DFT (r2SCAN) run on Ga₂CaGeO₆ (space group C2/c) finished: crystal density = 4.46 g/cm³
r²SCAN with spin–orbit coupling run on NaCeAgSe3 (space group P21/m) finished: spin splitting ΔEVB = 0.00 meV, α (VB spin splitting) = 0.00 eV Å, CB spin splitting = 0.00 meV, spin-splitting coefficient αCB = 0.00 eV Å